Task: estimate the r2SCAN meta-GGA result for Ge1 La2 O4 Se1 (space group Pbcm, orthorhombic).
Answer: nearest neighbours (Ge–O) 1.76 Å, nearest neighbours (La–O) 2.52 Å and nearest neighbours (La–Se) 3.09 Å

Q: What does r2SCAN+rVV10 give for Ca4 Sb1 Te3 (space group Pm-3m, cubic)?
A: The nearest neighbours (Ca–Sb) is 3.17 Å and the nearest neighbours (Ca–Te) is 3.17 Å.